Formula  Symmetry  System  Theory  Result
orthorhombic Bi₂O₂(SeO₃)  Cmc2₁, No. 36  -  DFT (r2SCAN)  net moment 0.00 μB/atom
Pt2Te3  R-3m  no spin  optB86b-vdW  energy of formation -0.26 eV/atom
cubic LiHfIr₂H₆  Fm3̄m, No. 225  -  DFT (r2SCAN)  density 11.06 g/cm³; energy above competing phases 190 meV/atom; cohesive energy 3.87 eV/atom; states at Fermi level 0.16 per eV per atom
orthorhombic NiCoAlO₄  Imma, No. 74  -  r²SCAN+U  density 5.29 g/cm³; energy above competing phases 42 meV/atom
tetragonal Te₅O₄F₂₂  I4/mmm, No. 139  -  DFT (r2SCAN)  calculated band gap 4.16 eV
trigonal NaMgGaP₂  P3m1, No. 156  -  HSEsol  calculated band gap 1.12 eV
cubic TaReCoGe  F4̄3m, No. 216  -  DFT (r2SCAN)  density 14.44 g/cm³; energy above competing phases 244 meV/atom; cohesive energy 6.09 eV/atom; states at Fermi level 0.41 per eV per atom
rhombohedral CrMnAs  R3̄m, No. 166  -  DFT (r2SCAN)  energy of formation -0.26 eV/atom